Within r2SCAN+rVV10 with HSE06 band edges, HfTe₃ (101̄) [P2₁/m] on a BN (110) [F4̄3m] substrate (remark: this method failed a lab check: a barrier's change between two metals on one substrate) is found to have a φBn of 2.46 eV and a φBp of 3.33 eV.

a PbS (100) [Fm3̄m]/NaO (101̄0) [P6̄2m] stack was studied in r2SCAN+rVV10, where its W_sep equals 0.740 J/m², its minimum atom–atom distance between film and substrate equals 2.51 angstrom and its interfacial dipole equals 1.74 eV.

Within r2SCAN+rVV10, a Ba₄Ta₂O₉ (101̄0) [P6₃/m]/InP (110) [F4̄3m] stack is found to have a W_sep of 0.683 J/m², a minimum atom–atom distance between film and substrate of 2.15 angstrom and an interfacial dipole of -2.11 eV.

Within r2SCAN+rVV10 with HSE06 band edges, RbHoO₂ (101̄4) [R3̄m] on LaLuO₃ (111) [Pnma] (remark: 4f levels left out) is found to have a valence band offset (film relative to the substrate) of 0.135 eV and a conduction band offset (film relative to the substrate) of -1.36 eV.

a GaP (110) [F4̄3m]/BaTiO₃ (100) [Amm2] stack, lattice match 2 was studied in r2SCAN+rVV10, where its W_sep equals 0.738 J/m², its minimum atom–atom distance between film and substrate equals 1.91 angstrom and its interfacial dipole equals 1.16 eV.

Within r²SCAN, an amorphous SiO₂/HfO₂ gate stack with 50% B–50% Sn oxide dipole layer (remark: a learned potential made the glass) is found to have a threshold-voltage change (ΔVTH) of -0.139 V, an added stack thickness Δt of 2.51 angstrom and an energy per cation relative to the crystalline oxide of 0.549 eV.

a Sr₂Ru₃O₁₀ (101̄) [C2/m]/Ir₂Si (001) [Pnma] stack was studied in r2SCAN+rVV10, where its W_sep equals 3.02 J/m², its minimum atom–atom distance between film and substrate equals 1.65 angstrom and its contact potential equals 0.136 eV.

Within r2SCAN+rVV10 with HSE06 band edges, TaBO₄ (100) [I4₁/amd] on ScF₃ (110) [Pm3̄m] is found to have a valence band offset (film relative to the substrate) of 2.46 eV and a conduction band offset (film relative to the substrate) of -1.04 eV.

Within r²SCAN, Ba₆SbP₃ in I4̄2d, tetragonal is found to have a mass per unit volume of 4.55 g/cm^3, a formation energy ΔEcp relative to the most competing phases of 31 meV per atom and a cohesive energy Ec of 3.72 eV per atom.

Within r2SCAN+rVV10, a Pd (100) [Fm3̄m]/Cs₂HgO₂ (110) [I4/mmm] stack, lattice match 2 is found to have a minimum atom–atom distance between film and substrate of 2.17 angstrom and an interfacial dipole of 2.87 eV.

Within r²SCAN, ZrCuSiAs in P4/nmm, tetragonal is found to have a mass per unit volume of 6.62 g/cm^3, a formation energy ΔEcp relative to the most competing phases of 14 meV per atom, a cohesive energy Ec of 4.96 eV per atom and an electronic DOS g(EF) of 0.15 per eV per atom.

Within r2SCAN+rVV10, Y₅ZrN₆ in C2/m, monoclinic (partner: Cu(001)) is found to have a DFT (r2SCAN+rVV10) work of adhesion to the copper (001) surface of 1.94 J/m².

Within r2SCAN+rVV10, a NdSe₂ (100) [P2₁/c]/Si (100) [Fd3̄m] stack is found to have a minimum atom–atom distance between film and substrate of 2.35 angstrom and an interfacial dipole of 0.471 eV.

Within r2SCAN+rVV10 with HSE06 band edges, LaOCl on SnS2 (remark: this method failed a lab check: barrier for holes) is found to have a valence band offset (bottom layer relative to the top layer) of 0.660 eV.

Within HSE06 + spin-orbit coupling, In0.25Ga0.75As0.3125Sb0.6875/InP on InP(001) is found to have a valence band offset (first layer relative to the second layer) of 1.12 eV and a computed energy gap of the second layer of 1.38 eV.

AgCdAlTe₃ in Cm, monoclinic was studied in DD-r2SCANH with spin-orbit coupling, where its computed Eg equals 1.46 eV.